Al₄Cu in I4/mmm; PET-OMAD-S (machine-learned potential); elastic constant C44 31.22 GPa; Poisson's ratio (Hill average) 0.316; longitudinal speed of sound in a polycrystal 5.845 km/s; transverse speed of sound in a polycrystal 3.032 km/s; elastic Debye temperature 410.6 K
NiAs-type ScTe; PET-OMAD-S (machine-learned potential); elastic constant C44 62.39 GPa; Poisson's ratio (Hill average) 0.319; longitudinal speed of sound in a polycrystal 4.103 km/s; transverse speed of sound in a polycrystal 2.114 km/s; elastic Debye temperature 242.5 K
AgTi₄ in I4/mmm; EAM (force field); elastic constant C44 50.80 GPa; Poisson's ratio (Hill average) 0.354; longitudinal speed of sound in a polycrystal 5.020 km/s; transverse speed of sound in a polycrystal 2.385 km/s; elastic Debye temperature 305.3 K
CN₄Ta₂Ti₃ in P3m1; MACE-MPA-0 (machine-learned potential); elastic constant C44 22.04 GPa; Poisson's ratio (Hill average) 0.370; longitudinal speed of sound in a polycrystal 6.862 km/s; transverse speed of sound in a polycrystal 3.112 km/s; elastic Debye temperature 477.7 K
Rb3NbSe3Te in R3m; MACE-MPA-0 (machine-learned potential); elastic constant C44 11.04 GPa; Poisson's ratio (Hill average) 0.352; longitudinal speed of sound in a polycrystal 2.415 km/s; transverse speed of sound in a polycrystal 1.153 km/s; elastic Debye temperature 114.1 K
CsHgKSe₂ in I4̄m2; DFT-PBEsol; elastic constant C44 1.48 GPa; Poisson's ratio (Hill average) 0.373
PtPdNi4 in F-43m; DFT-PBEsol; elastic constant C44 95.09 GPa; largest spin moment on one atom 0.693 μB; Poisson's ratio (Hill average) 0.336; longitudinal speed of sound in a polycrystal 5.233 km/s; transverse speed of sound in a polycrystal 2.599 km/s; elastic Debye temperature 380.2 K
AgBa₂F₈La in I4/mmm; PET-MAD-S 1.6 (machine-learned potential); elastic constant C44 20.31 GPa; Poisson's ratio (Hill average) 0.351; longitudinal speed of sound in a polycrystal 4.202 km/s; transverse speed of sound in a polycrystal 2.012 km/s; elastic Debye temperature 257.6 K